We ran PET-OMat-S (machine-learned potential) on TiCoNiZn [I-4m2] and found that its K0 is 167 GPa.
When the v(S)^{×} defect (next to 3 Cd and 1 Zn) in Zn3CdS3Se [P3m1] (supercell size: 32 atoms, reference: pure elements) is calculated with MACE-MPA-0 (machine-learned potential), the ΔEf is 2.37 eV.
We ran HISS on PdMoHf2 [P4/mmm] and found that its near-Fermi-level density of states (DOS, window half-width ≈ 0.2 eV) is 0.493 states/eV per atom and its average electron speed at the Fermi level is 5.535 10⁵ m/s.
When the (100) face of NiPt2Fe3 [C2/m] (19.2 Å thick film) is calculated with PBEsol+DMFT, the largest persistent d-electron local moment in the paramagnet is 2.671 μB and the largest instantaneous d-electron local moment is 2.863 μB.
We ran r²SCAN on Cs substituting for Ba in BaZnGa [P63/mmc] (1 in 8) and found that its near-Fermi-level density of states (DOS, window half-width ≈ 0.4 eV) is 0.779 states/eV per atom.
When Au2CoMg3 [P4/mmm] is calculated with r²SCAN (remark: doubtful: the cells may be in different spin or electronic states, so their differences needn't come from the stated change), the lattice parameter a is 3.130 Å, the cell parameter along the c axis is 9.809 Å, the mass per unit volume is 9.086 g/cm^3, the average nearest-neighbour interatomic distance is 2.719 Å and the average bond length from Co to its 8 closest atoms is 2.630 Å.
When Ag3La5 [P4/mmm] is calculated with OFR2, the near-Fermi-level density of states (DOS, window half-width ≈ 0.4 eV) is 1.250 states/eV per atom.
When D022 NbPd3 [I4/mmm] is calculated with GGA-PBEsol, the near-Fermi-level density of states (DOS, window half-width ≈ 0.4 eV) is 0.500 states/eV per atom.
We ran HSE on the (100) surface of BaCaCuO3 [C2/m] (12.4 Å film) (remark: doubtful: it includes the strain energy of another functional's geometry) and found that its surface energy σ is 0.52 J/m².
When a sheet of VSe2 [Cmce] (1 layer) is calculated with HSE06+D3(BJ), the VBM depth below vacuum is 6.26 eV.
We ran r²SCAN+D4 on a neutral Cs vacancy in CsBC4N4 [I41/a] (40-atom cell, from the pure elements) and found that its ΔEf is 7.90 eV.
We ran r²SCAN on Co4PtAl5 [P4/mmm] and found that its lattice parameter a is 2.806 Å and its cell parameter along the c axis is 15.11 Å.
When the (100) face of Cu2NpGe2 [I4/mmm] (4.0 Å thick film) is calculated with PBEsol+SOC, the surface energy σ is 1.58 J/m².
When the (110) surface of V5Cr4 [I4/mmm] (6.1 Å film) is calculated with GGA-PBEsol, the work function is 4.91 eV.
When the (100) face of IrSrGe3 [I4mm] (11.1 Å thick film) is calculated with HSE (remark: doubtful: it includes the strain energy of another functional's geometry), the surface energy σ is 0.95 J/m².
When a neutral O interstitial in BiVO4 [Pnna] (48-atom cell, from the pure elements) is calculated with HSE, the ΔEf is 1.49 eV.
We ran r²SCAN+D3(BJ) on GaCdAgTe3 [Cm] and found that its average volume per atom is 31.7 A^3/atom.
When the (110) face of Co2RhRb2S4 [Fmmm] (9.8 Å thick film) is calculated with HISS, the net magnetization is 0.44 Bohr magnetons per atom.
When the v(La)^{×} defect in ZnIr4La2Ge3 [P-4m2] (supercell size: 30 atoms, reference: pure elements) is calculated with vdW-DF-C09 (remark: doubtful: it includes the strain energy of another functional's geometry), the ΔEf is 5.23 eV.
We ran HSE06+D3 on a 2D sheet of ZrGeSSe3 [Cmc2_1] (N = 2 layers) and found that its VBM depth below vacuum is 5.43 eV.
We ran r²SCAN on the Zr(Te)^{×} defect (site 2 of 2) in Zr2Te [C2/m] (in the zirconium-rich limit, using a cell of 36 atoms) and found that its ΔEf is 1.67 eV.
We ran PET-OMAD-S (machine-learned potential) on the v(S)^{×} defect (next to 4 Hg) in Zn3Hg3S2Se4 [P3m1] (supercell size: 48 atoms, reference: pure elements) and found that its ΔEf is 1.13 eV.
When NiNbBaAs2 [I-4m2] is calculated with optPBE-vdW, the near-Fermi-level density of states (DOS, window half-width ≈ 0.4 eV) is 0.720 states/eV per atom.
We ran HISS on VRu3 [P63/mmc] and found that its near-Fermi-level density of states (DOS, window half-width ≈ 0.2 eV) is 0.983 states/eV per atom.
When the v(F)^{×} defect in PbAgCsF6 [P312] (27-site supercell) is calculated with SOGGA, the total spin magnetic moment of the cell is 1 μB and the highest spin moment of any atom is 0.523 μB.
When the Ni(Rh)^{×} defect in In3NiRh2Mg3 [P-62m] (27-site supercell) is calculated with r²SCAN, the near-Fermi-level density of states (DOS, window half-width ≈ 0.4 eV) is 0.453 states/eV per atom.
We ran optB88-vdW on the (010) face of AlYN2 [Pna2_1] (3.5 Å thick film) and found that its electron affinity (EA) is 2.23 eV.
When a 2D sheet of ZrHf2S3Se3 [P31m] (N = 3 layers) is calculated with r²SCAN+D3(BJ), the computed minimum direct band gap is 1.678 eV.
We ran HSE on a (010)-oriented film of Li2KSb (around 14 Å in thickness, indices relative to the ordered structure's axes, outermost Li exchanged for Ag) and found that its computed band gap is 1.50 eV.
We ran GGA-PBEsol on the (100) face of AuK5I4 [I4/mmm] (9.8 Å thick film) and found that its VBM depth below vacuum is 5.13 eV.
When Ir2InO6 [P-31m] is calculated with HISS, the computed band gap is 0.00 eV.
We ran r²SCAN on Ni3MnTe2Se2 [Cmm2] and found that its near-Fermi-level density of states (DOS, window half-width ≈ 0.4 eV) is 0.621 states/eV per atom.